Q: What does DFT-r2SCAN give for Ta5Nb4Pt (P4/mmm)?
A: The B_0 is 202 GPa.

Q: What does DFT-r2SCAN give for La2MnZnN (P4/mmm)?
A: The PDOS(E_F) of lanthanum 5d orbitals per eV per atom of La is 0.38, the PDOS(E_F) of lanthanum 4f orbitals per eV per atom of La is 0.062, the PDOS(E_F) of manganese 3d orbitals per eV per atom of Mn is 0.19, the PDOS(E_F) of zinc 3d orbitals per eV per atom of Zn is 0.007 and the PDOS(E_F) of nitrogen 2p orbitals per eV per atom of N is 0.038.

Q: What does DFT-r2SCAN give for A15 W?
A: The 450 nm reflectance is 56 %, the 550 nm reflectance is 62 %, the 633 nm reflectance is 64 % and the 650 nm reflectance is 64 %.

Q: What does DFT-r2SCAN give for HfNbPd (P4/nmm)?
A: The perceptual lightness L* is 78, the CIELAB a* (+ red, − green) is 1, the color parameter b* is 3 and the chroma in the CIE L*a*b* colour space is 3.

Q: What does DFT-HSE06 give for In2O(PO4) (P-1)?
A: The theoretical direct band gap is 3.59 eV and the bandgap calculated with spin–orbit coupling (SOC) is 3.35 eV.

Task: estimate the r2SCAN+rVV10 result for KYMnS3 (Cmcm).
Answer: m_e*[100] 2.1 mₑ, electron effective mass along [001] 2.2 mₑ and electron effective mass along b 18 mₑ

Q: What does r2SCAN+rVV10 give for C11H12O6 (P-1)?
A: The electron DOS mass m_de is 5.4 mₑ, the N_C (300 K) is 3.2e+20 per cm³, the ΔE to next CB is 0.19 eV, the m_h* is 8.0 mₑ, the density of states effective mass of holes is 6.0 mₑ and the effective density of states at the valence band edge at 300 K is 3.7e+20 per cm³.

Task: estimate the DFT-r2SCAN result for Sc2FeAu (P4/mmm).
Answer: PDOS(E_F) of scandium 3d orbitals per eV per atom of Sc 0.61, PDOS(E_F) of iron 3d orbitals per eV per atom of Fe 1.51 and PDOS(E_F) of gold 5d orbitals per eV per atom of Au 0.080

Q: What does DFT-r2SCAN give for pyrite-type RuSe2?
A: The m_e* is 0.34 mₑ.

Q: What does DFT-HSE06 give for YSeS (Immm)?
A: The theoretical direct band gap is 1.64 eV and the bandgap calculated with spin–orbit coupling (SOC) is 1.22 eV.

Q: What does r2SCAN+rVV10 give for Na(NH3)2NH2 (C2221)?
A: The theoretical direct band gap is 3.10 eV.

Task: estimate the DFT-r2SCAN result for Sc4Ni2PtCu (R-3m).
Answer: ε_1 at 633 nm -2.3 and absorptive part ε_2 of the complex permittivity for 633 nm light 7.2

Task: estimate the DFT-r2SCAN result for BaIr2GaGe (I4mm).
Answer: Ga quadrupolar coupling magnitude 24.9 MHz, highest Ga NQR frequency 12.5 MHz, EFG tensor eigenvalue V_zz for Ge 4.66 ×10²¹ V/m², electric field gradient asymmetry η at the germanium nucleus 0.00, Ge quadrupolar coupling magnitude 22.1 MHz and highest Ge NQR frequency 3.68 MHz

Task: estimate the DFT-r2SCAN result for SrRhPd2B (P4/mmm).
Answer: plasma energy ħω_p 3.09 eV, rms Fermi velocity ⟨v_F²⟩^(1/2) 5.17 ×10⁵ m/s, ρ·λ 32.5 ×10⁻¹⁶ Ω m², lowest Drude plasma frequency 2.85 eV, highest plasma frequency ω_p in any direction 3.50 eV and ρλ along the most favorable axis 25.0 ×10⁻¹⁶ Ω m²

Q: What does r2SCAN+rVV10 give for AcBr3 (P63/m)?
A: The m_e* is 0.77 mₑ.

Task: estimate the DFT-r2SCAN result for Zr3Co3Ga (Cmcm).
Answer: EFG tensor eigenvalue V_zz for Ga 10.6 ×10²¹ V/m², electric field gradient asymmetry η at the gallium nucleus 0.50, Ga quadrupolar coupling magnitude 43.7 MHz and highest Ga NQR frequency 22.7 MHz

Q: What does DFT-HSE06 give for Sr2CoO4 (Cmce)?
A: The maximum absolute site-projected moment within Co spheres is 2.41 μB and the maximum absolute site-projected moment within O spheres is 0.21 μB.

Q: What does r2SCAN+rVV10 give for Tl5PSe4Cl2 (Amm2)?
A: The d_NN(P–Se) is 2.21 Å, the d_NN(Tl–Cl) is 3.15 Å and the d_NN(Tl–Se) is 3.17 Å.

Task: estimate the DFT-r2SCAN result for Y2NiIr2 (Immm).
Answer: unscreened Drude plasma frequency ħω_p 3.41 eV, minimum unscreened plasma energy over polarizations 2.73 eV, energy of the lowest plasmon mode 13.46 eV, −ε_1/ε_2 at 633 nm 0.06, fraction of incident sunlight absorbed by an opaque specimen 43 % and visible light transmittance of a 10 nm film 25 %

Task: estimate the DFT-r2SCAN result for HgCd4O5 (I4/m).
Answer: average Hg Bader charge 0.95 e, average Cd Bader charge 1.26 e and average O Bader charge -1.20 e

Q: What does r2SCAN shifted to the HSE06 gap give for KBa2P5O15 (Pc)?
A: The n_∞ is 1.59, the high-frequency relative permittivity is 2.51, the n(589 nm) is 1.60, the long-wavelength birefringence is 0.008, the refractive-index anisotropy at 589 nm is 0.008 and the Abbe value is 79.

Q: What does r2SCAN+rVV10 give for C5H9N2O8Sm (C2221)?
A: The EFG tensor eigenvalue V_zz for N is -5.14 ×10²¹ V/m², the electric field gradient asymmetry η at the nitrogen nucleus is 0.47, the N quadrupolar coupling magnitude is 2.54 MHz and the highest N NQR frequency is 2.20 MHz.

Task: estimate the DFT-r2SCAN result for Ti2Ni3Zn (P4/mmm).
Answer: average Ti Bader charge 1.39 e, average Ni Bader charge -0.95 e and average Zn Bader charge 0.09 e

Q: What does DFT-r2SCAN give for Sc4Co2NiGa (R-3m)?
A: The maximum ρλ over the transport axes is 23.9 ×10⁻¹⁶ Ω m² and the transport spin polarisation is 63 %.